Task: estimate the r2SCAN result for W<sub>4</sub>TaSi<sub>7</sub> (Amm2, #38) (at a pressure of 4 GPa).
Answer: volume 13.9 Å³ per atom